Task: estimate the r2SCAN result for the Ag_As–As_Ag double antisite in Ag3AsS3 (R3c) (charge: 0).
Answer: energy to exchange two nearby atoms 1.46 eV